Computed values

When the bimolecular gas-phase exchange VOCl₃ + BH₃ → VH(O)Cl₂ + BH₂Cl is calculated with CCSD(T)//ωB97X-D3(BJ) (remark: not checked against measurements), the enthalpy of reaction at 298 K is 33.4 kJ mol⁻¹.
When the gas-phase reaction Al(CH2CHCH2)(N(CH3)2)2 → Al(CH2CHCH2)(N(CH3)2) + N(CH3)2 is calculated with CCSD(T)//PBE0-D3(BJ) (remark: not checked against measurements), the reaction enthalpy at 298 K is 394.0 kJ mol⁻¹.